Simulation summary

r2SCAN gives molybdenum atom replacing nickel at the Σ3 [1-10](112) symmetric tilt grain boundary in NiAl of CsCl type (1 solute atom per 0.80 nm²) (remark: not checked against measurements) a free-surface segregation energy from a substitutional site in bulk NiAl (negative if bound) (solute left where the cleavage finds it) of 0.15 eV.